Relaxed structures from a DFT study of these cases:
- bulk polar (Pca21) Hf0.5Zr0.5O2; ordered alloy, stress-free
- bulk hcp Hf; stress-free
- a shorted capacitor of polar (Pca21) Hf0.5Zr0.5O2 (001) between Hf(0001) electrodes; 8 cation planes thick, ordered alloy, hcp Hf strained to fit the film, abrupt single-domain model

They can include metastable forms, forms that only their symmetry keeps from distorting, and reference structures, such as a clean host or a free molecule. Many lattices were held, and may come from another functional. Learned potentials proposed many of the starting structures, and made any amorphous part.

A periodic stack of film and electrode (64 Hf, 96 O and 24 Zr atoms), relaxed in r2SCAN+rVV10 with its third lattice vector free:
184
Lattice="5.2453 0 0 0.0046 15.1053 0 2.4514 1.0139 30.9061" pbc="T T T"
Hf 5.11 10.511 0.009
Zr 2.538 13.14 0.01
O 3.404 1.39 0.644
O 0.754 2.093 0.656
O 3.401 6.51 0.657
O 0.754 7.18 0.713
O 0.76 12.145 0.724
O 3.392 11.526 0.768
O 4.027 4.088 1.056
O 1.38 4.531 1.052
O 4.036 9.131 1.13
O 1.427 14.536 1.085
O 1.387 9.554 1.225
O 4.076 14.155 1.185
Hf 5.407 3.131 2.402
Zr 2.776 5.484 2.426
Zr 2.801 0.44 2.457
Hf 5.422 8.175 2.494
Zr 2.79 10.51 2.526
Hf 5.424 13.181 2.477
O 4.555 1.448 3.149
O 1.923 2.162 3.103
O 4.545 6.469 3.151
O 1.921 7.182 3.161
O 4.577 11.494 3.207
O 1.944 12.229 3.171
O 3.846 4.106 3.65
O 1.201 4.503 3.654
O 3.868 9.121 3.72
O 3.865 14.174 3.706
O 1.221 14.583 3.676
O 1.222 9.532 3.752
Hf 5.079 0.435 4.974
Zr 2.453 3.121 4.963
Hf 5.074 5.462 4.963
Zr 2.453 8.146 5.024
Hf 5.081 10.495 5.026
Zr 2.469 13.192 5.006
O 3.309 1.4 5.621
O 0.689 2.142 5.655
O 3.319 6.425 5.651
O 0.678 7.163 5.681
O 3.31 11.458 5.664
O 0.686 12.208 5.678
O 4.028 4.085 6.214
O 1.385 4.505 6.216
O 4.036 14.166 6.228
O 1.386 14.576 6.218
O 4.023 9.113 6.265
O 1.38 9.528 6.269
Zr 2.791 0.452 7.504
Hf 5.424 3.147 7.498
Zr 2.798 5.472 7.519
Hf 5.422 8.16 7.538
Zr 2.8 10.495 7.544
Hf 5.418 13.201 7.506
O 1.952 12.24 8.145
O 4.579 1.426 8.155
O 1.942 2.182 8.154
O 4.569 6.448 8.199
O 1.949 7.203 8.17
O 4.576 11.483 8.197
O 3.875 14.173 8.739
O 1.232 14.58 8.736
O 3.877 4.091 8.765
O 1.228 4.518 8.774
O 3.879 9.117 8.799
O 1.235 9.538 8.795
Hf 5.089 0.444 10
Zr 2.447 3.148 10.047
Zr 2.477 13.178 10.012
Hf 5.066 5.464 10.057
Zr 2.448 8.147 10.079
Hf 5.075 10.473 10.058
O 3.3 1.393 10.628
O 5.926 2.156 10.704
O 3.288 6.405 10.686
O 5.903 7.193 10.705
O 3.309 11.445 10.691
O 5.923 12.214 10.658
O 4.037 14.167 11.243
O 1.393 14.568 11.238
O 4.006 4.08 11.316
O 1.365 4.52 11.326
O 4.015 9.106 11.341
O 1.365 9.542 11.33
Zr 2.789 0.46 12.491
Hf 5.424 13.184 12.483
Hf 5.426 3.167 12.575
Zr 2.799 5.488 12.618
Hf 5.427 8.151 12.609
Zr 2.812 10.469 12.599
O 4.589 1.404 13.137
O 1.967 12.248 13.12
O 1.96 2.185 13.185
O 4.617 6.385 13.177
O 1.99 7.264 13.153
O 4.606 11.472 13.209
O 3.885 14.175 13.745
O 1.238 14.558 13.74
O 3.896 4.059 13.868
O 1.237 4.527 13.89
O 3.899 9.093 13.893
O 1.258 9.56 13.873
Zr 2.488 13.18 14.97
Hf 5.09 15.531 14.959
Zr 2.428 3.117 15.105
Hf 5.015 5.454 15.136
Hf 5.059 10.5 15.1
Zr 2.408 8.162 15.156
O 3.185 6.328 15.511
O 5.811 7.268 15.543
O 5.872 2.164 15.63
O 3.277 11.438 15.584
O 3.361 1.401 15.666
O 6.004 12.2 15.733
O 4.064 14.138 16.283
O 1.405 14.612 16.257
O 3.868 4.016 16.447
O 6.491 9.617 16.441
O 6.489 4.474 16.48
O 3.922 9.165 16.47
Hf 5.359 3.051 17.529
Hf 5.375 8.135 17.54
Hf 5.546 13.308 17.491
Zr 2.886 15.426 17.529
Zr 2.722 5.504 17.582
Zr 2.76 10.537 17.608
O 4.674 6.24 17.805
O 2.078 7.46 17.783
O 1.679 1.888 18.019
O 4.247 11.841 18.026
O 4.187 1.756 18.814
O 1.504 11.975 18.854
Hf 4.821 6.101 19.903
Hf 2.186 7.662 19.893
Hf 2.172 1.795 20.061
Hf 4.788 11.965 20.054
Hf 2.206 13.652 20.079
Hf 4.837 15.206 20.103
Hf 4.711 3.231 20.462
Hf 2.158 4.681 20.543
Hf 4.741 9.065 20.5
Hf 2.084 10.521 20.496
Hf 5.648 13.633 22.646
Hf 5.661 1.573 22.711
Hf 3.054 12.194 22.679
Hf 3.011 15.222 22.67
Hf 3.11 6.222 22.799
Hf 5.748 7.569 22.778
Hf 3.017 3.086 22.946
Hf 5.597 4.621 22.943
Hf 5.65 10.644 22.921
Hf 3.025 9.129 22.968
Hf 2.199 13.653 25.309
Hf 4.783 6.186 25.422
Hf 4.815 12.145 25.39
Hf 4.778 15.172 25.371
Hf 2.115 1.564 25.452
Hf 4.741 3.077 25.477
Hf 2.19 4.62 25.51
Hf 2.129 7.651 25.521
Hf 4.744 9.144 25.613
Hf 2.147 10.616 25.578
O 6.498 3.093 26.77
Hf 5.761 13.706 27.802
Hf 3.045 6.164 27.945
Hf 3.114 12.195 27.864
Hf 3.052 15.201 27.886
Hf 5.619 4.7 27.965
Hf 5.614 1.658 28.137
Hf 2.998 3.129 28.13
Hf 5.66 7.644 28.072
Hf 5.643 10.65 28.083
Hf 2.993 9.111 28.156
O 4.039 13.716 29.135
O 6.641 12.263 29.192
O 3.851 1.463 29.385
O 3.783 10.762 29.489
O 6.426 15.152 29.45
Hf 7.528 1.45 30.827
Zr 4.937 4.066 30.868
Hf 7.539 6.585 30.867
Zr 4.895 9.171 30.896
